At the r2SCAN+rVV10 level, Pt5Te8 (P-3m1, no. 164) shows a theoretical band gap of 0.00 eV.
At the the study of a defect (r2SCAN, against HSE06's band edges) level, an interstitial Ar atom in fergusonite yttrium orthoniobate (C2/c, no. 15) shows a defect's formation energy in mid-gap, under the growth that favours it of 6.19 eV and an interstitial's formation energy in mid-gap, from its element of 6.19 eV.
According to r2SCAN, O4PdSb (I4_1md, no. 109) has an energy of formation of -1.05 eV/atom.
According to r2SCAN+rVV10, As4Ba2Sr (Fdd2, no. 43) has a volume of 31.4 Å³/atom.
According to r2SCAN, against HSE06's band edges, a B atom occupying a C lattice site in silicon dicarbodiimide (Pn-3m, no. 224) has a defect's deepest level, from the nearer band edge of 2.21 eV, a defect's acceptor level, above the valence-band top of 2.21 eV, a defect's classical barrier to capture of 2.47 eV and a peak energy of the acceptor's emission of 2.65 eV.
At the r2SCAN level, ScTiN2 (R-3m) shows an energy of formation of -2.07 eV/atom.
At the r2SCAN0 level, Al15AsBeHf7O40 (P1, no. 1) shows a volume of 10.8 Å³/atom.
At the r2SCAN level, Ag2Al5Ti (I4/mmm, no. 139) shows a shear modulus of 61 GPa and a Young's modulus of 152 GPa.